Simulation summary

Crystal; Symmetry; Method; Result
Nb2RhIrGe2; Pm; r²SCAN; "average QTAIM atomic volume of Nb 14.3 Å³; average QTAIM atomic volume of Rh 19.8 Å³; average QTAIM atomic volume of Ir 22.5 Å³; average QTAIM atomic volume of Ge 17.6 Å³"
Co6 P4 Sc1; P-6m2, #187; r²SCAN; "average QTAIM atomic volume of Sc 9.7 Å³; average QTAIM atomic volume of Co 10.0 Å³; average QTAIM atomic volume of P 13.6 Å³"
C6H12N6O10Zn; P-1; r²SCAN+rVV10; "average QTAIM atomic volume of Zn 9.0 Å³; average QTAIM atomic volume of C 8.6 Å³; average QTAIM atomic volume of O 15.8 Å³; average QTAIM atomic volume of N 10.4 Å³; average QTAIM atomic volume of H 2.9 Å³"
Ba2 Sb1 Zn1; Amm2, #38; r²SCAN+rVV10; "average QTAIM atomic volume of Ba 32.5 Å³; average QTAIM atomic volume of Zn 35.0 Å³; average QTAIM atomic volume of Sb 47.4 Å³"
C22H12N2; P2_1/c, #14; r²SCAN+rVV10; "average QTAIM atomic volume of C 10.6 Å³; average QTAIM atomic volume of H 6.5 Å³; average QTAIM atomic volume of N 17.2 Å³"
Ag4 Au3 Sn2; C2/m, #12; r²SCAN; "average QTAIM atomic volume of Ag 17.1 Å³; average QTAIM atomic volume of Au 20.8 Å³; average QTAIM atomic volume of Sn 18.8 Å³"
AgRhSnS3; Cmcm; r²SCAN; "average QTAIM atomic volume of Ag 24.2 Å³; average QTAIM atomic volume of Rh 14.2 Å³; average QTAIM atomic volume of Sn 21.0 Å³; average QTAIM atomic volume of S 22.0 Å³"
Mg2 Sc2 Zn15; R-3m, #166; r²SCAN; "average QTAIM atomic volume of Sc 13.3 Å³; average QTAIM atomic volume of Mg 6.2 Å³; average QTAIM atomic volume of Zn 17.0 Å³"